DFT results

According to HSE06, trigonal ordered Mg0.5Cd0.5O (space group P3m1, trigonal) has a calculated smallest direct gap of 2.26 eV. According to r2SCAN+rVV10, triclinic Mo3ReSb4O4F36 (space group P1, triclinic) has a V/N of 14.1 Å³/atom. According to HSE06, tetragonal copper zinc oxide (Cu2ZnO4) (space group I41/amd, tetragonal) has a calculated bandgap energy of 2.26 eV. According to r2SCAN, the (210) FeB-type YPt surface (remark: on (210), next to Y) has a H2 dissociation barrier relative to the adsorbed molecule at the r2SCAN level of 0.14 eV, a ΔE‡_diss from H2(g) (r²SCAN) of 0.006 eV and a r2SCAN saddle-point energy for H2 dissociation of 0.01 eV. At the r2SCAN+U, scaled to measurement level, trigonal strontium magnesium chloride (SrMg2Cl6) (space group P-31m, trigonal) shows a r²SCAN+U emission energy Eem of Mn²⁺ of 1.99 eV. At the r2SCAN+rVV10 level, triclinic NbBrCl4 (space group P-1, triclinic) shows a net magnetization of 0.00 Bohr magnetons per atom. At the r2SCAN level, half-Heusler MgCuBi shows a mass per unit volume of 7.66 g/cc, an E_coh of 2.78 eV per atom and a total DOS at the Fermi energy of 0.15 per eV per atom. According to r2SCANh, HgZn3S4 (space group Pmn21) has a net magnetization of 0.00 Bohr magnetons per atom. At the r2SCAN level, La4Bi2O9 (space group P1) shows a mass per unit volume of 6.22 g/cc, a formation energy with respect to competing phases of 96 meV per atom and an E_coh of 5.88 eV per atom. At the r2SCAN+rVV10 level, LiSbF6 (space group R-3) shows a mass per unit volume of 4.19 g/cc, a formation energy with respect to competing phases of -149 meV per atom and an E_coh of 4.00 eV per atom. At the r2SCAN+rVV10 level, tetragonal magnesium cadmium zinc sulfide (Mg2CdZn2S5) (space group I-4m2, tetragonal) shows a formation energy from the elements of -1.19 eV per atom. According to r2SCAN, a (021) slab of orthorhombic scandium silicide (ScSi3) (space group Cmcm, orthorhombic) has an E_vac − EF of 4.84 eV.